Q: What does r2SCANh give for rutile (titanium dioxide)?
A: The optical permittivity ε_opt is 6.35, the frequency of the softest optical mode at the Brillouin-zone center is 81 1/cm and the wavenumber of the highest vibrational mode at the Brillouin zone center with TO–LO splitting is 829 1/cm.
When TiO2 (P42/mnm) is measured, the electronic permittivity is 7.37 (rutile, weighted mean over directions).

Q: What does r2SCAN meta-GGA give for YNa4Sb3Se8 (R-3m, no. 166)?
A: The optical permittivity ε_opt is 8.87, the frequency of the softest optical mode at the Brillouin-zone center is -17 1/cm and the wavenumber of the highest vibrational mode at the Brillouin zone center with TO–LO splitting is 215 1/cm.

Q: What does r2SCAN meta-GGA give for ordered Rb0.75K0.25BaTiNbO6 (Cm, no. 8)?
A: The optical permittivity ε_opt is 4.99, the frequency of the softest optical mode at the Brillouin-zone center is 100 1/cm, the wavenumber of the highest vibrational mode at the Brillouin zone center with TO–LO splitting is 830 1/cm and the average frequency of the IR-active modes is 247 1/cm.

Task: estimate the HSE06 hybrid DFT result for Mg2Ba4B3C9O15N9 (R3, no. 146).
Answer: optical permittivity ε_opt 3.07

Task: estimate the PBE0 result for ordered CaZr0.25Ti0.75SiO5 (P-1, no. 2).
Answer: optical permittivity ε_opt 3.62, frequency of the softest optical mode at the Brillouin-zone center 69 1/cm and wavenumber of the highest vibrational mode at the Brillouin zone center with TO–LO splitting 1028 1/cm

Q: What does HSE06, on the structure from r2SCAN+U give for wolframite-type iron(III) niobate?
A: The optical permittivity ε_opt is 5.61.

Q: What does r2SCANh give for GaLuO3 (P21/c, no. 14)?
A: The optical permittivity ε_opt is 3.41, the frequency of the softest optical mode at the Brillouin-zone center is 55 1/cm and the wavenumber of the highest vibrational mode at the Brillouin zone center with TO–LO splitting is 814 1/cm.

Q: What does HSE06+D3 give for CuSi2BP4 (I-42m, no. 121)?
A: The optical permittivity ε_opt is 10.44, the frequency of the softest optical mode at the Brillouin-zone center is 143 1/cm and the wavenumber of the highest vibrational mode at the Brillouin zone center with TO–LO splitting is 744 1/cm.